Calculated properties

DD-RSH-CAM run on 4H-SiC (P6_3mc), Ga(Si) center, 2b site, CN = 4 (C), d_avg = 1.89 Å (remark: this charge state isn't settled) finished: dNN(Ga–C) at q = 0 = 1.98 angstrom, gallium displacement from the lattice site in the 0 charge state = 0.03 angstrom, dNN(Ga–C) at q = -1 = 2.00 angstrom, gallium displacement from the lattice site in the -1 charge state = 0.01 angstrom